Computed values

r2SCAN+rVV10 run on tetragonal P4mm PbZr0.5Ti0.5O3(001) ferroelectric capacitor with Ni(001) electrodes under short-circuit boundary conditions, 17 cation planes thick, ending in (Zr,Ti)O2, ordered alloy, fcc Ni strained to fit the film, abrupt single-domain model, planes counted from the interface that the polarization points away from (remark: not checked against measurements) finished: average cation Bader charge in cation layer 13 = 2.47 e, average cation Bader charge in cation layer 14 = 1.40 e, average cation Bader charge in cation layer 15 = 2.46 e, average cation Bader charge in cation layer 16 = 1.36 e, average cation Bader charge in cation layer 17 = 2.16 e